{"compound": "Sc3Hf5N8", "space_group": "R-3m", "system": "neutral Sc vacancy, 32-atom cell", "method": "r²SCAN+SOC", "electronic density of states near the Fermi level (within about 0.4 eV) [states/eV per atom]": 0.197}
{"compound": "Ta3B2", "space_group": "P4/mbm", "method": "DFT (LDA)", "electronic density of states near the Fermi level (within about 0.4 eV) [states/eV per atom]": 0.292}
{"compound": "YNiIn", "space_group": "P31m", "method": "DFT-PBEsol", "electronic density of states near the Fermi level (within about 0.4 eV) [states/eV per atom]": 0.712}
{"compound": "orthorhombic Ni5Co3", "space_group": "Pmm2", "system": "neutral vacant cobalt site (site 3 of 3), 32-atom cell", "method": "r²SCAN+rVV10", "electronic density of states near the Fermi level (within about 0.4 eV) [states/eV per atom]": 1.024, "spin polarisation in the vicinity of the Fermi level [%]": -72.80, "M_tot per cell [Bohr magnetons]": 35.44, "largest local magnetic moment (spin contribution) [Bohr magnetons]": 2.032}
{"compound": "orthorhombic Zr3C2", "space_group": "Immm", "method": "DFT-PBEsol", "electronic density of states near the Fermi level (within about 0.4 eV) [states/eV per atom]": 0.484, "G_Hill [GPa]": 112.2, "Young's modulus (Voigt–Reuss–Hill average) [GPa]": 275.6, "Poisson's ratio (Voigt–Reuss–Hill average)": 0.228, "v_L (polycrystal) [km s⁻¹]": 7.019, "v_t (polycrystal) [km s⁻¹]": 4.167}
{"compound": "hexagonal ordered Ta0.5Nb0.5VN2", "space_group": "P-6m2", "system": "oxygen substitutional on nitrogen (next to 3 Ta and 3 V), 1 in 16", "method": "DFT-r2SCAN", "electronic density of states near the Fermi level (within about 0.4 eV) [states/eV per atom]": 0.264}
{"compound": "tetragonal Sn3PdBa", "space_group": "I4mm", "method": "r²SCAN+D3(BJ)", "electronic density of states near the Fermi level (within about 0.4 eV) [states/eV per atom]": 0.335}
{"compound": "Pd4Se5S3", "space_group": "R3", "method": "DFT-PBEsol", "electronic density of states near the Fermi level (within about 0.4 eV) [states/eV per atom]": 0.585}
{"compound": "trigonal Ga3CoSc3Ge2", "space_group": "P31m", "system": "aluminum substitutional on germanium, 1 in 6", "method": "r²SCAN-L", "electronic density of states near the Fermi level (within about 0.4 eV) [states/eV per atom]": 0.322}
{"compound": "trigonal SnAlMg14", "space_group": "P312", "system": "neutral vacant magnesium site (next to 1 Al, 10 Mg and 1 Sn), 48-atom cell", "method": "HSEsol", "electronic density of states near the Fermi level (within about 0.4 eV) [states/eV per atom]": 0.389}
{"compound": "TaGeTe4", "system": "sheet", "method": "HISS", "electronic density of states near the Fermi level (within about 0.4 eV) [states/eV per atom]": 0.300}
{"compound": "monoclinic SnY3Te2", "space_group": "C2/c", "method": "GAM", "electronic density of states near the Fermi level (within about 0.4 eV) [states/eV per atom]": 0.339}
{"compound": "orthorhombic ordered W0.5Mo0.5Ru2Ir", "space_group": "Amm2", "system": "neutral vacant molybdenum site, 32-atom cell", "method": "DFT-r2SCAN", "electronic density of states near the Fermi level (within about 0.4 eV) [states/eV per atom]": 0.800}
{"compound": "Au5In6Sb4", "space_group": "P1", "method": "DFT-HSE06", "electronic density of states near the Fermi level (within about 0.4 eV) [states/eV per atom]": 0.326}
{"compound": "trigonal Zr10Si7", "space_group": "P-31m", "method": "optB86b-vdW", "electronic density of states near the Fermi level (within about 0.4 eV) [states/eV per atom]": 0.627}
{"compound": "tetragonal In2Ni6N", "space_group": "P4/mmm", "system": "neutral vacant nickel site (12-fold site), 36-atom cell", "method": "DFT-HSE06", "electronic density of states near the Fermi level (within about 0.4 eV) [states/eV per atom]": 0.402}